Crystal; Space group; Case; Theory; Remark; Overall ΔE per removed atom [eV]
MnCl2(10-14); -; reaction Mn* + 2 Cl* + 2 CH3SH(g) → Mn vacancy + Mn(SCH3)2(g) + 2 HCl(g) at a top Mn atom (originally bonded to 5 Cl), 1.58 nm² cell; RPBE//r²SCAN+rVV10; r2SCAN+rVV10 missed its lab check on which materials etch; 2.42
bulk crystalline ZrF₄; C2/c; etch reaction ZrF4(s) + 4 H2O(g) → Zr(OH)4(g) + 4 HF(g); HSE06-D3(BJ)//r²SCAN+rVV10; only r2SCAN+rVV10 has a lab check's verdict; 4.52
fluorinated (1̄11)-oriented slab of monoclinic HfO₂ with 18.3 × 10¹⁴ fluorine atoms per cm²; -; "reaction Hf* + 4 F* + 3 C2H6(g) → Hf vacancy + HfF(C2H5)3(g) + 3 HF(g) at a top Hf atom (originally bonded to 6 F; already out on the surface, 6.3 Å from its lattice site), with surface reconstruction, 1.31 nm² surface cell"; HSE06-D3(BJ)//r²SCAN+rVV10; "r2SCAN+rVV10 missed its lab check on which materials etch; the surface has many rebuilt forms, and lower ones may exist; the surface is metastable, as it has a lower form"; 9.60
SrF2(111); -; reaction Sr* + 2 F* + 2 SiI4(g) → Sr vacancy + SrI2(g) + 2 SiFI3(g) at a top Sr atom (originally bonded to 7 F), 1.29 nm² cell; HSE06-D3(BJ)//r²SCAN+rVV10; r2SCAN+rVV10 missed its lab check on which materials etch; 4.92
InF3(01-12); -; reaction In* + 3 F* + PEt3(g) → In vacancy + InF3(PEt3)(g) at a top In atom (originally bonded to 6 F), 1.17 nm² cell; r²SCAN+rVV10; not checked against measurements; 3.13
bulk SnF4; I4/mmm; etch reaction SnF4(s) + 2 HI(g) → SnF2I2(g) + 2 HF(g); ωB97M-V//r²SCAN+rVV10; only r2SCAN+rVV10 has a lab check's verdict; 0.56